Formula, Space group, Functional, Result
CaO8P2Pb, C2/c, r2SCAN-L, electron effective mass 1.11 m_e
GaMnNbRu, F-43m, LDA (VWN), density of states within about 0.2 eV of the Fermi level 0.913 states/eV per atom; mean Fermi velocity 2.177 10⁵ m/s; spin polarisation near the Fermi level -71.46 %; largest spin moment on one atom 0.822 μB